Compound, Space group, Case, Functional, Net spin on all the Al atoms [electrons], Net spin on all the Fe atoms [electrons], Net spin on all the O atoms [electrons]
alpha-Al₂O₃, "R-3c, No. 167", "substitutional Fe on the Al site, charge 0, spin 5/2, about C3 symmetry", PBEsol on HSE06 geometries, 0.05, 4.04, 0.91